crystal, symmetry, method, mean Born dynamical charge on Pd [e]
UPdS2, "P21/c, No. 14", derived from Berry phases for the Born charges (r²SCAN), -1.30